Simulation summary

PBE+D3 predicts that the ordered Ge0.5Si0.5O2(100) surface (P-42_1m) (8.6 Å film) has a CBM depth below vacuum of 5.33 eV.